* Ca3Pd2In3Ge (P31m): DFT (PBEsol) density of electronic states g(E) within roughly 0.4 eV on either side of the Fermi level 0.414 states/eV per atom
* TaRhSi (Pnma, no. 62): DFT (PBEsol) (remark: doubtful: the average over energy may be far from the value at the Fermi level itself, and can even change the other way) density of electronic states g(E) within roughly 0.4 eV on either side of the Fermi level 0.341 states/eV per atom
* BaPdAg (P-6m2, no. 187): hybrid DFT (HSE06) density of electronic states g(E) within roughly 0.4 eV on either side of the Fermi level 0.303 states/eV per atom
* Ti3Ta3Si4 (C2, no. 5), neutral vacancy on the Ti sublattice (VTi) (site 1 of 2), 30-atom cell: hybrid DFT (HSE06) density of electronic states g(E) within roughly 0.4 eV on either side of the Fermi level 0.345 states/eV per atom
* RhCu2Al4 (Cmmm, no. 65), Ag substituting for Cu (AgCu), 1 in 8: DFT (PBEsol) density of electronic states g(E) within roughly 0.4 eV on either side of the Fermi level 0.234 states/eV per atom
* Ti3Mo2Ni (P4/mmm): OFR2 density of electronic states g(E) within roughly 0.4 eV on either side of the Fermi level 1.100 states/eV per atom
* TiCuAl2 (Cm, no. 8): hybrid DFT (HSE06) density of electronic states g(E) within roughly 0.4 eV on either side of the Fermi level 0.496 states/eV per atom
* Sc6Rh5Ge (Immm, no. 71), neutral antisite Ge on the Rh sublattice (GeRh) (site 3 of 3), 24-atom cell: DFT (PBEsol) density of electronic states g(E) within roughly 0.4 eV on either side of the Fermi level 0.554 states/eV per atom
* V2W (I4/mmm, no. 139), neutral vacancy on the W sublattice (v_{W}), 27-atom cell: DFT (r2SCAN) density of electronic states g(E) within roughly 0.4 eV on either side of the Fermi level 1.234 states/eV per atom
* Pt5Pd3 (R-3m, no. 166), neutral vacancy on the Pt sublattice (VPt) (site 1 of 3), 32-atom cell: hybrid DFT (HSE06) density of electronic states g(E) within roughly 0.4 eV on either side of the Fermi level 1.181 states/eV per atom
* Au5AgGa (P4/mmm, no. 123), Li substituting for Ga (LiGa), 1 in 4: DFT (r2SCAN) density of electronic states g(E) within roughly 0.4 eV on either side of the Fermi level 0.287 states/eV per atom
* Ti2Pt9In (P4/mmm, no. 123), neutral antisite In on the Pt sublattice (InPt) (site 2 of 4), 24-atom cell: DFT (r2SCAN) density of electronic states g(E) within roughly 0.4 eV on either side of the Fermi level 0.539 states/eV per atom
* YFe2GeP (I4mm, no. 107), neutral vacancy on the Y sublattice (VY), 25-atom cell: DFT (PBEsol) (remark: doubtful: the average over energy may be far from the value at the Fermi level itself, and can even change the other way) density of electronic states g(E) within roughly 0.4 eV on either side of the Fermi level 0.790 states/eV per atom
* LaRhGa (P4/nmm, no. 129): HISS density of electronic states g(E) within roughly 0.4 eV on either side of the Fermi level 0.546 states/eV per atom
* CoGaGe (Pnma, no. 62): WC density of electronic states g(E) within roughly 0.4 eV on either side of the Fermi level 0.595 states/eV per atom
* phi-AgIn2: HISS (remark: doubtful: the k-mesh, or the interpolation on it, may be too coarse) density of electronic states g(E) within roughly 0.4 eV on either side of the Fermi level 0.304 states/eV per atom
* VFe2S4 (Cm, no. 8): BLYP (remark: doubtful: a missing or small moment may come from starting with too little spin, or none) density of electronic states g(E) within roughly 0.4 eV on either side of the Fermi level 0.817 states/eV per atom, E_mix (ref. V3S4 and Fe3S4, both C2/m) 20.04 meV per atom
* BaRh2In9 (P6/mmm, no. 191), Ge substituting for In (GeIn) (10-fold site), 1 in 18: DFT (PBEsol) density of electronic states g(E) within roughly 0.4 eV on either side of the Fermi level 0.343 states/eV per atom
* LaCuNiGe2 (Cmme, no. 67), Si substituting for Ge (SiGe) (5-fold site), 1 in 12: DFT-LDA density of electronic states g(E) within roughly 0.4 eV on either side of the Fermi level 0.460 states/eV per atom
* Pd3Sb2S2 (I213), neutral Sb vacancy, 28-atom cell: hybrid DFT (HSE06) density of electronic states g(E) within roughly 0.4 eV on either side of the Fermi level 0.230 states/eV per atom
* delafossite PdCoO2 (R-3m, no. 166): AM05+U density of electronic states g(E) within roughly 0.4 eV on either side of the Fermi level 0.209 states/eV per atom
* 6R-tantalum diselenide, Sn substituting for Se (SnSe) (site 4 of 4), 6.25% Sn: optB86b-vdW (remark: doubtful: the cells may differ in a second way, such as a distortion that only some of them made, so their differences needn't come from the stated change) density of electronic states g(E) within roughly 0.4 eV on either side of the Fermi level 0.558 states/eV per atom
* HfZrTi2N4 (R-3m), neutral H interstitial, 32-atom cell: HSEsol density of electronic states g(E) within roughly 0.4 eV on either side of the Fermi level 0.309 states/eV per atom
* Ti3Mo3Al2 (R32, no. 155): DFT (r2SCAN) density of electronic states g(E) within roughly 0.4 eV on either side of the Fermi level 1.013 states/eV per atom